{"compound": "amorphous InGaZnO4 (cooled at 3 K/ps)", "system": "O atom (neighbours Zn at 1.92 Å (which has 4 O), In at 2.06 Å (6 O), In at 2.16 Å (6 O); 2.36 Å from the defect) at interstitial H (charge 0; as H on metal; nearest metals Zn at 1.7 Å, Ga at 2.1 Å, Ga at 2.6 Å, In at 2.9 Å and In at 3.3 Å)", "method": "LAK on r2SCAN geometries", "remark": "a learned potential made the glass; the structure isn't a minimum in HSE06; this form is never the stable one in HSE06", "net s spin on the atom (in its PAW sphere) [electrons]": 0.006, "net p spin on the atom (in its PAW sphere) [electrons]": 0.143}
{"compound": "OH-terminated amorphous SiO2 (4.1 OH nm⁻²)", "system": "reaction MoF6 → MoF5* + F* at a full inhibitor layer of ethanol (bound by EtOH + OH* → C2H5O* + H2O; 3.4 per nm²), less one molecule per cell,, 1.45 nm² cell", "method": "r2SCAN+rVV10", "remark": "one patch of a glass that a learned potential made; the slab has a lower form", "reacting Mo-O distance at the transition state [Å]": 1.94, "reacting F-Si distance at the transition state [Å]": 1.67, "reacting Mo-F distance at the transition state [Å]": 2.32, "reacting O-Si distance at the transition state [Å]": 2.21}
{"compound": "periclase (MgO)", "system": "pair made of a B substitutional on Mg and a missing Mg atom, in its lowest form at each charge", "method": "HSEsol", "remark": "not checked against measurements", "transition level above valence band (0/-1) [eV]": 0.59, "pressure coefficient of the transition level's height above the valence band (0/-1) [meV/GPa]": 4, "pressure coefficient of the transition level's depth below the conduction band (0/-1) [meV/GPa]": 59}
{"compound": "amorphous gallium zinc oxide with an atomic Ga:Zn ratio of 1:1", "system": "O atom (bonded to 2 Ga and 1 Zn; 3.91 Å from the defect) at interstitial H (charge -1; as a hydroxyl; nearest metals Ga at 2.3 Å, Zn at 2.5 Å, Zn at 2.8 Å, Zn at 2.9 Å and Zn at 3.0 Å)", "method": "HSE06 on r2SCAN geometries", "remark": "such values missed their lab check; a learned potential made the glass; metals trap two of the electrons, and in HSE06 such forms are almost never as stable as charge +1; includes a lasting rearrangement of the glass", "quadrupole coupling C_Q of ¹⁷O [MHz]": 4.44}